compound, space group, method, remark, energy of mixing from LaYInAl and LaYMgAl in the F-43m structure [meV/atom]
La₃Y₃Mg₂InAl₃, Imm2, vdW-DF3-opt1, doubtful: it includes the strain energy of another functional's geometry, -2.584